Ta3Ru4Rh2B6 (space group P1) by DFT-r2SCAN → rms Fermi velocity 1.49 10⁵ m/s